Within WC, NbTaW7 (space group Fmm2, no. 42) (remark: doubtful: it includes the strain energy of another functional's geometry) is found to have an energy of mixing from NbW8 and NbTa8 in the I4/mmm structure of -35.29 meV/atom.